Calculated properties

In₂HfSc₉ (space group P4/mmm) | r²SCAN | average Sc Bader charge: 0.86 e | average Hf Bader charge: -2.73 e | average In Bader charge: -2.36 e
Ga₃CoYGe (space group I4mm) | r²SCAN | occupation n_4p per Ga atom: 2.0 | barycentre of the filled part of the Ga 4p band referenced to the Fermi energy: -3.85 eV | occupation n_4s per Ge atom: 1.3 | barycentre of the filled part of the Ge 4s band referenced to the Fermi energy: -8.70 eV | occupation n_4p per Ge atom: 2.8 | barycentre of the filled part of the Ge 4p band referenced to the Fermi energy: -3.23 eV
RuYbSr₂O₆ (space group P2₁/c) | r²SCAN | volumetric mass density: 6.76 g/cm³
ordered BaTe₀.₂₅S₀.₇₅ (space group Cmmm) | r2SCAN+rVV10 | calculated direct band gap with SOC: 1.93 eV
CoYC₂ (space group Cmcm) | r²SCAN | nearest-neighbour spacing d(C–C): 1.39 angstrom | first-neighbor distance r(Co–C): 1.98 angstrom | first-neighbor distance r(Y–C): 2.53 angstrom
Bi₂Sr₄S (space group I4/mmm) | r2SCAN+rVV10 | calculated smallest valence-to-conduction band separation at the same k-point: 0.86 eV | calculated electronic band gap Eg with SOC included: 0.46 eV
PuCaRa₂O₆ (space group C2/m) | r²SCAN | Pu spin moment magnitude (with SOC): 0.20 μB
Pt₃RuSc₄ (space group I4/mmm) | r²SCAN | DOS(EF) (with SOC): 0.40 per eV per atom | atomization energy per atom with SOC: 5.85 eV per atom